First-principles data

Task: estimate the DFT (r2SCAN) result for Ca₃Ga₂Al₃ in #194.
Answer: volume 22.6 Å³/atom

Task: estimate the DFT (r2SCAN) result for BaScF₅ in #71.
Answer: energy offset between the first and second valence bands 0.00 eV

Task: estimate the DFT (r2SCAN) result for KLiP₂O₆ in #14.
Answer: E_f -2.45 eV/atom

Task: estimate the DFT (r2SCAN) result for Ni₁₂IrGe₃ in #123.
Answer: density of states at the Fermi energy 0.81 per eV per atom